Simulation summary

At the r²SCAN level, HoAl in Pbcm, no. 57 shows a volume of 22.9 Å^3/atom.